Simulation summary

PBEsol run on HfZr3 in P63/mmc, (0001) surface, 7.6 Å film finished: surface energy = 1.79 J/m²
LDA run on rocksalt RbBr, (110) slab, 12.4 Å film (remark: doubtful: it includes the strain energy of another functional's geometry) finished: surface energy = 0.26 J/m²
MACE-MPA-0 (machine-learned potential) run on monoclinic InScAl₂O₆ (indium scandium aluminum oxide) in P2₁/c, #14, (010) slab, 5.1 Å film finished: surface energy = 0.80 J/m²
PET-OMAD-S (machine-learned potential) run on ZnO (zinc oxide), (101̄0) slab, 11.2 Å film finished: surface energy = 0.99 J/m²
BLYP run on Ni4GeSi in Pmn21, (010) surface, 15.0 Å film (remark: doubtful: it includes the strain energy of another functional's geometry) finished: surface energy = 1.11 J/m²
r²SCAN run on orthorhombic HfTi₂CN₂ in Imm2, #44, (010) slab, 4.3 Å film finished: surface energy = 1.72 J/m²
PET-OMat-S (machine-learned potential) run on CsI in Fm-3m, (001) surface, 11.5 Å film finished: surface energy = 0.06 J/m²
PW91 run on In2NP in P3m1, (11-20) surface, 7.8 Å film (remark: doubtful: it includes the strain energy of another functional's geometry) finished: surface energy = 0.38 J/m²